Calculated properties

Formula & Space group & Case & Theory & Remark & Result \\
\hline
Ca$_{2}$SrP$_{2}$O$_{8}$ & R$\bar{3}$m & - & DFT (PBEsol) & - & calculated VBM–CBM gap 5.44 eV \\
W6Mo & Fmmm & +1.5% uniaxial strain along [010], other dimensions held & r2SCAN+rVV10 & - & average DOS within approximately ±0.2 eV of the Fermi level 0.418 states/eV per atom; strain energy per atom 5.948 meV per atom; uniaxial stress (tension positive) 8.075 GPa \\
CaFeSi$_{2}$O$_{6}$ hedenbergite & - & (100) biaxial strain, ε = +1% & DFT (PBEsol) & - & magnetization M 0.40 μ_B/atom \\
Er3Ni3Sb4 & I-43d & - & DFT (PBE) & 4f levels left out & calculated E$_{CBM}$ − E$_{VBM}$ over the mesh k-points only (may exceed the true E$_{g}$, taken as 0 if below 0.1 eV) 0.00 eV \\
ordered Ge$_{0.25}$Si$_{0.75}$O$_{2}$ & C2 & - & RPBE & - & calculated VBM–CBM gap 4.63 eV \\
MoSi$_{4}$C$_{5}$ & P3m1 & +2.4% uniaxial deformation along [11$\bar{2}$0], cell otherwise fixed & DFT (PBEsol) & - & average DOS within approximately ±0.2 eV of the Fermi level 0.158 states/eV per atom; strain energy per atom 7.493 meV per atom; uniaxial stress (tension positive) 9.924 GPa \\
Ti2TaNb3N6 & Cm & -2.4% biaxial strain in the (100) plane & DFT (PBE) & - & d$_{max}$ from Ta to its first coordination shell 2.173 Å; strain component in the direction normal to (100) 1.040 % \\
Ca$_{3}$PI$_{3}$ & Pm$\bar{3}$m & - & PBEsol+D3(BJ) & - & Δn (n$_{e}$ − n$_{o}$) 0.000 \\
InVN$_{2}$Cl$_{2}$ & Cm & - & PBE+D3(BJ) & - & calculated VBM–CBM gap 1.35 eV \\
TiBiO$_{3}$ & Pm$\bar{3}$m & - & DFT (PBE) & - & C$_{12}$ 128.1 GPa; C$_{44}$ 31.11 GPa; polycrystalline Poisson's ratio ν (Hill average) 0.385; longitudinal sound velocity v$_{l}$ (polycrystalline) 5.382 km/s; speed of sound (shear waves, polycrystal) 2.328 km/s; Debye temperature (elastic) 337.3 K \\
GaB$_{3}$N$_{4}$ & Imm2 & P = 3 GPa & rev-vdW-DF2 & - & calculated min. direct gap 2.043 eV \\
AgGaSeTe & Cc & - & DFT (PBEsol) & - & calculated min. direct gap 0.222 eV \\